r2SCAN gives P substitution for Si at the Σ11 (113)[11̄0] symmetric tilt GB in fluorite NiSi₂ (X_Si substitutional at the GB, distance to GB plane 1.3 Å, one X atom per 0.72 nm²) (remark: not checked against measurements) a segregation energy relative to a substitutional site in bulk NiSi₂ (negative = favorable segregation) of -0.19 eV.

r2SCAN gives Ni substituting for Si at the metastable form of the coincidence interface of Si-terminated NiSi2(111) with N-terminated TiN(111) (antisite on the Si sublattice at 1.9 Å from the interfacial plane, 0.88 nm² per antisite, 7:12 supercell matching, rotation 10.9°, in-plane strain in TiN of -2.8% and -2.8%) (remark: not checked against measurements; an idealized interface, with no sites tried inside the TiN; the clean interface may be only metastable) a segregation energy relative to a substitutional site in bulk NiSi₂ (negative = favorable segregation) of 0.61 eV.

r2SCAN predicts that Cl substituting for Ni at the metastable form of the coincidence interface of Si-terminated NiSi2(111) with O-terminated α-quartz SiO2(0001) (solute at an Ni site, 0.3 Å from the interface plane, 0.88 nm² of interface per solute atom, matching 7:4 surface unit cells, rotated 19.1°, SiO₂ at 2.4% and 2.4% strain) (remark: not checked against measurements; an idealized interface, with no sites tried inside the SiO2; the partner has distorted; the clean interface may be only metastable; a lower, rearranged form isn't counted; the solute relaxes over 1 Å off that site) has a segregation energy relative to a substitutional site in bulk NiSi₂ (negative = favorable segregation) of -5.67 eV.